DFT results

Within N12, SrLuFe₂O₅ (No. 123) is found to have a total magnetic moment per atom of 0.65 μ_B/atom.